DFT results

| formula | method | remark | S interstitial/interstitialcy migration energy, [11-4] direction [eV] |
|---|---|---|---|
| intergranular diffusion of S along the Σ9 (221)[1-10] symmetric tilt boundary in fcc Rh | RPBE | the same calculation in r2SCAN missed its lab check; may depend on the cell's width | 2.83 |